Crystal; Case; Functional; Remark; Result
first transition state of Hf-O bond breaking in the aqueous etching of HfO2 by HBr (modeled with the Hf(OH)3-OHf(OH)3 cluster); "3 further explicit waters, etchant at 1 mol/L, its parts already together, a path on which the metal first binds the new group; at this point: Hf-Br forms"; B3LYP-D4/C-PCM; -; imag. freq. (abs. value) 46 cm^-1
rock salt Al0.75Sc0.25N with Ca on 2.08% of the cation sites and O on 2.08% of the anion sites; stress-free, one quasi-random Al35Sc12CaN47O cell; r2SCAN+rVV10; -; "mean Bader net atomic charge on aluminum 2.53 e; mean Bader net atomic charge on scandium 1.90 e; mean Bader net atomic charge on calcium 1.38 e; mean Bader net atomic charge on nitrogen -2.36 e; mean Bader net atomic charge on oxygen -1.55 e"
CF3C(O)O/Rh(100); -; rev-vdW-DF2; this method missed its lab check; ΔE_form (ref. H2O(g), CH4(g), HF(g), H2(g)) 3.64 eV
amorphous indium zinc oxide with an atomic In:Zn ratio of 1:3; "Zn atom (bonded to 4 O; 3.54 Å from the defect) at an O vacancy holding one H (charge +1; as H on metal; the missing O was bonded to 1 In and 3 Zn; nearest metals Zn at 2.0 Å, Zn at 2.1 Å, In at 2.4 Å, Zn at 2.8 Å and Zn at 3.4 Å)"; r2SCAN; "such values missed their lab check; a learned potential made the glass"; "⁶⁷Zn NQCC (C_Q) 22.7 MHz; η (EFG) 0.56"
amorphous 5:1:6 indium-gallium-zinc oxide; "In atom (bonded to 5 O; to 6 O without the defect; 2.62 Å from the defect) at interstitial H (charge -1; as a hydroxyl; nearest metals In at 2.6 Å, In at 2.6 Å, In at 2.6 Å, Ga at 2.7 Å and Zn at 2.9 Å)"; r2SCAN; "such values missed their lab check, which had only other elements; a learned potential made the glass; it may ionize in a larger cell; metals trap two of the electrons, and in HSE06 such forms are almost never as stable as charge +1; includes a lasting rearrangement of the glass"; "¹¹⁵In C_Q -214 MHz; η (EFG) 0.69"
amorphous indium gallium oxide with an atomic In:Ga ratio of 1:5; "Ga atom (bonded to 4 O; 3.84 Å from the defect) at interstitial H (charge +1; as a hydroxyl; nearest metals Ga at 2.3 Å, Ga at 2.5 Å, Ga at 2.7 Å, In at 2.9 Å and In at 3.1 Å)"; HSE06 on r2SCAN geometries; "such values missed their lab check; a learned potential made the glass"; nuclear quadrupole coupling constant C_Q of ⁷¹Ga 18.4 MHz
reaction Ru(CH2CHCHCH2)(PhEt)* → Ru(CH2CHCHCH)(PhEt)* + H* on Ru(10-11); PhEt: ethylbenzene; r2SCAN+rVV10//rev-vdW-DF2; "the same calculation in rev-vdW-DF2 missed its lab check; an adsorbate's ring lies on the surface, and has nearly left its metal"; activation barrier relative to the adsorbed reactant 0.34 eV
homogeneous gas reaction in which TiHCl3 and BH3 swap ligands to yield TiH2Cl2 and BH2Cl; -; ωB97M-V//ωB97X-D3(BJ); not checked against measurements; "ΔrH(298 K) 89.1 kJ mol⁻¹; ΔG of reaction at 100 °C and 1 bar 81.7 kJ mol⁻¹; ΔG of reaction at 200 °C and 1 bar 79.5 kJ mol⁻¹; ΔG of reaction at 300 °C and 1 bar 77.3 kJ mol⁻¹; ΔG of reaction at 400 °C and 1 bar 75.0 kJ mol⁻¹"